formula & case & theory & remark & ¹⁷O QCC (C_Q) [MHz] \\
\hline
amorphous InGaZnO4 & O atom (bonded to 3 In and 1 Ga; 3.16 Å from the defect) at interstitial H (charge +1; as a hydroxyl; nearest metals Ga at 2.5 Å, Ga at 2.6 Å, In at 2.6 Å, Ga at 2.9 Å and Zn at 3.1 Å) & HSE06 on r2SCAN geometries & such values missed their lab check; a learned potential made the glass & 3.76 \\